DD-PBE0 run on O interstitial in low-density amorphous InGaZnO4 (5.53 g/cm³), where the defect of charge 0 is a peroxide species, first O coordinated to Ga at 1.87 Å and Zn at 1.95 Å, second to Zn at 1.96 and 2.19 Å (remark: a learned potential made the glass; not checked against measurements, and a related check on crystals missed; one site in one model; includes a lasting rearrangement of the glass) finished: (0/-2) CTL below the CBM = 2.03 eV, (0/-2) CTL above the VBM = 1.69 eV